DFT results

Compound	System	Functional	Mean Bader charge before the modification (surface Zr bonded to 1 Cl of the added atoms) [e]	Mean Bader charge after the modification (surface Zr bonded to 1 Cl of the added atoms) [e]	Mean length of the intact back bonds to N before the modification (surface Zr bonded to 1 Cl of the added atoms) [Å]	Mean length of the intact back bonds to N after the modification (surface Zr bonded to 1 Cl of the added atoms) [Å]
initially clean ZrN(100) after adsorption of 7.2 Cl atoms per nm²	0.84 nm² surface cell	r²SCAN+rVV10	1.99	2.24	2.268	2.306